Simulation summary

Compound	Symmetry	Case	Functional	Remark	Result
pristine GaAs(110)	-	surface As atom (bonded to 3 Ga, and to Al of the adsorbate; 0.2 Å below the adsorbate-free surface's top heavy atom) beside intact adsorbed AlEt3, at a coverage of 0.74/nm²	r2SCAN ΔSCF on r2SCAN+rVV10 geometries	its lab check passed, but had no case like this; partly dissociated, with a bond stretched by over 18%	As 3d5/2 binding energy shift relative to the substrate peak 0.22 eV; initial-state component of the As 3d5/2 binding energy shift with respect to the substrate line 0.05 eV; final-state contribution to the As 3d5/2 core-level shift relative to the substrate peak 0.17 eV
fluorinated α-Al$_2$O$_3$(0001), θ(F) = 10.2 nm⁻²	-	ligand transfer F* + GeCl4 → Cl* + GeFCl3, which hands Cl to a top Al atom (originally bonded to 2 O and 2 F), 1.37 nm² slab cell	rev-vdW-DF2//r2SCAN+rVV10	not checked against measurements; the starting site has a lower form	energy of the most strongly bound state found relative to the separated reactants -0.41 eV; reaction energy from the most strongly bound state found to the separated products 0.73 eV
the reaction AlI3* → AlI2* + I* on Al/Ir-terminated IrAl(110) precovered with 15.6 Ir per nm²	-	1.02 nm² cell	optB88-vdW//rev-vdW-DF2	the same calculation in rev-vdW-DF2 missed its lab check on clean surfaces' barriers; a bond is so stretched that an adsorbate may be little more than its pieces; an adsorbed state may be short-lived; it may split as it lands	E$_{TS}$ − E$_{IS}$, with the adsorbed reactant as initial state 0.35 eV
polar orthorhombic (Pca21) ZrO2 with uncompensated vacancies on 1.56% of the O sites	-	(001) film at +2% biaxial strain, Zr32O63 cell, uniform polarization reversal with the polar and spacer layers swapping roles	r2SCAN+rVV10	not checked against measurements; the path passes a structure below both polar states	energy barrier to polarisation reversal, ΔE$_b$ 28.5 meV per formula unit
Ge(100)-(2×1):H,OH with one of each on every dimer and all OH along the same edge of the row	-	C atom (in C2H6Ga; bonded to 3 H and Ga; one of 2 alike) of the adsorbed product of the step O-H* + GaMe3 → O-GaMe2* + CH4, at a coverage of 0.78/nm²	r2SCAN+rVV10	the product may have lower forms	C–H bond length 1.09 Å; C–Ga bond length 1.95 Å; z − z(top heavy atom of the adsorbate-free surface) 2.0 Å
amorphous In-Ga-Zn oxide (In:Ga:Zn = 2:3:1)	-	In atom (bonded to 6 O; 3.36 Å from the defect) at an O vacancy holding one H (charge -1; as H on metal; the missing O was bonded to 1 In, 1 Ga and 2 Zn; nearest metals Zn at 1.8 Å, Zn at 1.9 Å, Ga at 2.1 Å, In at 2.4 Å and In at 3.4 Å)	r2SCAN meta-GGA	such values missed their lab check, which had only other elements; a learned potential made the glass; metals trap two of the electrons, and in HSE06 such forms are almost never as stable as charge +1	quadrupole coupling constant C_Q of ¹¹⁵In 173 MHz; EFG asymmetry parameter η 0.71
V_O filled by one H in amorphous In-Sn-O, In:Sn = 1:1	-	Sn–H–In bridge in charge state -1, Sn–H 1.73 Å, H–In 2.06 Å, min. H···O separation 2.23 Å	r2SCAN meta-GGA	a learned potential made the glass; this method's wavenumbers just missed their lab check	highest harmonic wavenumber of H 1716 cm^-1; Q$_B$(H) -0.38 e
a-SiOCN containing 11 at.% H (Si$_{40}$O$_{40}$N$_{18}$C$_{10}$H$_{14}$ cell)	-	reaction Si-O + H2S → Si-SH + H-O of one molecule with one Si-O bond, one bond chosen as representative, 1.62 Å long, coordination 3 O + 1 N at the attacked Si and 2 Si at the leaving O, angle at that O 120°	r2SCAN on r2SCAN+rVV10 geometries	the same calculation in r2SCAN+rVV10 missed its lab check on reaction energies; the glass is a bond-switching model; the attacked bond doesn't fully break	ΔE$_r$ with respect to the isolated gas molecule and the empty glass host (exothermic if < 0) 2.23 eV
the transition state in the aqueous cleavage of the Ge-Ge bond of GeH2(GeH3)-GeH3 (a cluster model of germanium) by HF	-	2 further explicit waters, etchant at 1 mol/L, direct path with no adduct; at this point: Ge-F forms, Ge-Ge breaks and 3 H transfers	B3LYP-D4/C-PCM	-	Ge–Ge(leaving group) distance 2.969 Å; unsigned wavenumber of the imaginary mode 32 cm^-1; length of the forming Ge–F bond 1.923 Å; ∠(forming bond, bond to LG) 171 °
α-cristobalite SiO$_2$(101) slab bearing 4.9 single silanols (≡Si-OH) per square nanometer of surface	-	band of the Si-O stretch of OH bonded to Hf and Si (one mode per cell) at the reacting site after the step O-HfCl3* + glycol → O-HfCl2(OCH2CH2OH)* + HCl (earlier: HfCl4 binds at O-H and loses Cl as HCl), 1.6 nm² per periodic cell	rev-vdW-DF2	not checked against measurements; the product may have lower forms	infrared intensity per cell for polarization perpendicular to the surface 35 km/mol
wurtzite AlN	P6$_3$mc	magnesium-on-aluminum substitution next to a silicon-on-aluminum substitution, charge +1, spin 1/2, about C1 symmetry, nucleus: Al with 4 N at 1.87 to 1.91 Å, 1.91 Å from the atom with the most spin	DD-PBE0 on HSE06 geometries	the isotropic part lacks core polarization	isotropic hyperfine parameter a for ²⁷Al -25.1 MHz; b(²⁷Al) = (A$_∥$ − A$_{iso}$)/2 0.95 MHz
amorphous InZnO_x (In/Zn = 2/1)	-	random atom, in the absence of defects	LAK ΔSCF on r2SCAN geometries	not checked against measurements; a learned potential made the glass	In 3d core-level shift (CLS) averaged over 16 sites and referenced to the mean In binding energy in the defect-free film -0.06 eV; E$_b$(In 3d, lowest of 16 sites) − E$_b$(In 3d, defect-free film mean) -0.43 eV; highest In 3d core-level shift among 16 sites, relative to the mean In 3d binding energy of the defect-free film 0.58 eV; 1σ of the In 3d CLS (N = 16 sites) 0.27 eV; In 3d BE shift vs. the defect-free film's In mean (average of the 3 sites with 5 O as bonded neighbors) 0.10 eV; In 3d BE shift vs. the defect-free film's In mean (average of the 12 sites with 6 O as bonded neighbors) -0.15 eV
dissociation of adsorbed Co(CO)$_3$(NO) into adsorbed Co(CO)$_2$(NO) and CO on mixed Al/Co-terminated CoAl(110) precovered with 14.3 aluminum atoms per nm²	-	slab cell with a surface area of 0.91 nm²	r2SCAN+rVV10//rev-vdW-DF2	the same calculation in rev-vdW-DF2 missed its lab check on clean surfaces' barriers; the surface itself rearranges; the layer rearranges into a lower form than its reference; an adsorbed state may be short-lived; only an estimate, as no saddle converged; the slab's lower magnetic state isn't used	E$_{TS}$ − E$_{IS}$, with the adsorbed reactant as initial state 0.63 eV
amorphous phase of TeO$_2$	-	reaction Te-O + HF → Te-F + H-O of one molecule with one Te-O bond, one bond selected for low E$_{TS}$, r = 1.89 Å, CN(attacked Te) = 4 O, CN(leaving O) = 2 Te, θ(Te–O–Te) = 107°	r2SCAN on r2SCAN+rVV10 geometries	the same calculation in r2SCAN+rVV10 missed its lab check on reaction energies; a learned potential made the glass	ΔE$_r$ with respect to the isolated gas molecule and the empty glass host (exothermic if < 0) -0.35 eV
rutile GeO2	P42/mnm	Mo on Ge's site, charge +1, spin 1/2, about D2h symmetry, nucleus: O with 2 Ge at 1.91 to 1.92 Å and 1 Mo at 1.92 Å, 1.92 Å from the atom with the most spin, mean of 2 alike	PBEsol on HSE06 geometries	-	¹⁷O isotropic hyperfine coupling constant 2.06 MHz; axial component of the ¹⁷O hyperfine tensor, (A∥ − A$_{iso}$)/2 1.23 MHz; electric quadrupole interaction constant eQV_zz/h of O-17 4.39 MHz; spin density integrated over the atom's Voronoi cell -0.004 electrons
wurtzite GaN	-	tin-on-gallium substitution next to fluorine at an interstitial site, charge +1, C1 symmetry, local vibrational mode: the 3rd highest of 3, mainly a stretch of Ga-F, in a phonon gap	HSE06 at r2SCAN's lattice	its lab check passed, but had no case like this	mode frequency (harmonic) 434 cm^-1